low-density a-InGaZnO4 model with ρ = 5.24 g·cm⁻³, O atom (of a hydroxyl; neighbours In at 2.20 Å (which has 6 O), In at 2.22 Å (6 O), In at 2.22 Å (6 O); H at 0.982 Å; 0.98 Å from the defect) at interstitial H (charge +1; as a hydroxyl; nearest metals Zn at 2.4 Å, Zn at 2.4 Å, In at 2.7 Å, In at 2.7 Å and In at 2.7 Å), broadening = 1 eV, energy calibrated to expt. ZnO peak; LAK with a full core hole on r2SCAN geometries (remark: not checked against measurements; a learned potential made the glass); O K-edge absorption cross section at the 1st of 2 peaks 0.86 Mb; O K-edge XANES peak height (absolute cross section, 2nd of 2 peaks) 1.43 Mb
amorphous Ga-Zn oxide (Ga:Zn = 1:5), O atom (neighbours Ga at 1.83 Å (which has 4 O), Ga at 1.84 Å (4 O), Zn at 1.96 Å (4 O)), defect-free, quenched sample 4, 1 eV broadening, energy scale calibrated to ZnO's measured peak; LAK with a full core hole on r2SCAN geometries (remark: not checked against measurements; a learned potential made the glass); O K-edge absorption cross section at the 1st of 3 peaks 0.72 Mb; O K-edge XANES peak height (absolute cross section, 2nd of 3 peaks) 1.34 Mb; peak absorption cross section σ_peak at the oxygen K edge (3rd peak out of 3) 0.51 Mb